With RPBE//rev-vdW-DF2, we obtain for the reaction Ru(C6H6)(chd)* → Ru(cyclo[CCHCHCHCHCH])(chd)* + H* on Ru(0001) precovered with 1.3 chd per nm² (1.59 nm² cell, chd: 1,3-cyclohexadiene) (remark: the search may have missed a lower arrangement of the layer; the reactant is unbound in this method, so this means little) an Ea from the adsorbed reactant of 0.35 eV. Calculations on the reaction CH3CO* → CH2CO* + H* on Ir(111) precovered with 7.8 CO per nm² (1.03 nm² cell) with r²SCAN+rVV10//rev-vdW-DF2 (remark: the same calculation in rev-vdW-DF2 missed its lab check on clean surfaces' barriers; the layer rearranges into a higher form than its reference, and a lower one may exist) yield an Ea from the adsorbed reactant of 1.24 eV, an ETS − E(separately adsorbed products) of 0.62 eV and a coverage-induced shift of the transition-state energy from its clean-surface value, both relative to the gas phase of 0.77 eV. With RPBE//rev-vdW-DF2, we obtain for the reaction SiHCl2* → SiHCl* + Cl* on Rh(111) an Ea from the adsorbed reactant of 0.07 eV. With optB88-vdW//rev-vdW-DF2, we obtain for the reaction cyclo[CH(SiH3)CHCHCHCH]* → cyclo[CH(SiH2)CHCHCHCH]* + H* on Si-terminated C49-TiSi2(021) (axes a < c < b) (remark: the same calculation in rev-vdW-DF2 missed its lab check) an Ea from the adsorbed reactant of 0.33 eV and an ETS relative to the gas-phase reactant of -1.16 eV. With r²SCAN+rVV10//rev-vdW-DF2, we obtain for the surface reaction CH₃CCCCH₂_ads → CH₂CCCCH₂_ads + H_ads on CoSi₂(110), Co/Si termination (remark: the same calculation in rev-vdW-DF2 missed its lab check) an Ea from the adsorbed reactant of 0.74 eV. With RPBE//rev-vdW-DF2, we obtain for MoO₂(CH₃)Br(ads) → MoO₂Br(ads) + CH₃(ads) on Mo(110) an Ea from the adsorbed reactant of 0.41 eV. With optB88-vdW//rev-vdW-DF2, we obtain for the elementary step H₂O₂* → 2OH* on the Ni(111) surface (remark: the same calculation in rev-vdW-DF2 missed its lab check; the saddle is mainly another motion than the bond's breaking) an Ea from the adsorbed reactant of 0.04 eV and an ETS relative to the gas-phase reactant of -0.56 eV. Calculations on the reaction Al(EtCp)(CH3)* → Al(CH3)* + (EtCp)* on Al/Ir-terminated IrAl(110) with rev-vdW-DF2 (remark: this method missed its lab check) yield an Ea from the adsorbed reactant of 0.31 eV. Calculations on C5H6(ad) → C5H5(ad) + H(ad) on the (110) facet of W with optB88-vdW//rev-vdW-DF2 (remark: the same calculation in rev-vdW-DF2 missed its lab check) yield an Ea from the adsorbed reactant of 0.31 eV and an ETS relative to the gas-phase reactant of -2.10 eV. With rev-vdW-DF2, we obtain for the reaction AlCpCl2* → AlCpCl* + Cl* on Al-terminated Al3Ti(110) (remark: this method missed its lab check; the top lies below the separated reactants or products) an Ea from the adsorbed reactant of 0.17 eV and an ETS relative to the gas-phase reactant of -2.02 eV. With optB88-vdW//rev-vdW-DF2, we obtain for decomposition of adsorbed CH₂CH to adsorbed CH₂ and adsorbed CH on Al-terminated θ-CuAl₂(001) (remark: the same calculation in rev-vdW-DF2 missed its lab check) an Ea from the adsorbed reactant of 1.56 eV. Calculations on the reaction Ni(CO)4* → Ni(CO)3* + CO* on Ni/Si-terminated NiSi(111) precovered with 2.6 Si per nm² (1.16 nm² cell) with optB88-vdW//rev-vdW-DF2 (remark: the same calculation in rev-vdW-DF2 missed its lab check on clean surfaces' barriers; only an estimate, as no saddle converged) yield an Ea from the adsorbed reactant of 0.76 eV and an ETS relative to the gas-phase reactant of 0.24 eV. With RPBE//rev-vdW-DF2, we obtain for the reaction Ti(HN(CH3)2)(N(CH3)2)2(NH2)(Cp)* → Ti(N(CH3)2)2(NH2)(Cp)* + HN(CH3)2* on N/Ti-terminated TiN(100) (remark: the top lies below the separated reactants or products) an Ea from the adsorbed reactant of -0.13 eV. Calculations on the reaction cyclo[CCHCHCHCHCH]* → cyclo[CCCHCHCHCH]* + H* on Mo/Si-terminated tetragonal MoSi2(110) with r²SCAN+rVV10//rev-vdW-DF2 (remark: the same calculation in rev-vdW-DF2 missed its lab check) yield an Ea from the adsorbed reactant of 0.36 eV. With optB88-vdW//rev-vdW-DF2, we obtain for the reaction SiBr3Cl* → SiBr2Cl* + Br* on Si-terminated ZrSi2(021) (axes c < a < b) (remark: the same calculation in rev-vdW-DF2 missed its lab check) an Ea from the adsorbed reactant of 0.16 eV and an ETS relative to the gas-phase reactant of -0.44 eV. With r²SCAN+rVV10//rev-vdW-DF2, we obtain for the surface reaction AlFI_ads → AlI_ads + F_ads on NiAl(110), Al/Ni termination (remark: the same calculation in rev-vdW-DF2 missed its lab check) an Ea from the adsorbed reactant of 0.89 eV. Calculations on the fragmentation of adsorbed Al(CH₃)₃Cl into Al(CH₃)₂Cl and CH₃ adspecies on Al-terminated Al₃Ta(110) with rev-vdW-DF2 (remark: this method missed its lab check; an earlier saddle may be higher) yield an Ea from the adsorbed reactant of 0.36 eV. Calculations on Al(CH₃)₂* dissociation into Al(CH₃)* and CH₃* on the Al/Sc-terminated Al₃Sc(111) surface with optB88-vdW//rev-vdW-DF2 (remark: the same calculation in rev-vdW-DF2 missed its lab check) yield an Ea from the adsorbed reactant of 0.87 eV. With rev-vdW-DF2, we obtain for SiClF* ⟶ SiF* + Cl* at the Si-terminated (011) facet of IrSi (lattice constants b < a < c) (remark: this method missed its lab check) an Ea from the adsorbed reactant of 0.44 eV. Calculations on Co(CO)₂(NO)* dissociation into Co(CO)(NO)* and CO* on the Co/Si-terminated CoSi(100) surface with RPBE//rev-vdW-DF2 yield an Ea from the adsorbed reactant of 0.07 eV. Calculations on the reaction Ta((CH3)3CN)(N(CH3)2)(NH)* → Ta((CH3)3CN)(N(CH3)2)* + NH* on N-terminated ε-TaN(10-11) with rev-vdW-DF2 (remark: this method missed its lab check) yield an Ea from the adsorbed reactant of 0.98 eV. With rev-vdW-DF2, we obtain for CH₃I(ads) → CH₃(ads) + I(ads) on Si-terminated NiSi₂(111) (remark: this method missed its lab check) an Ea from the adsorbed reactant of 0.57 eV and an ETS relative to the gas-phase reactant of 0.19 eV.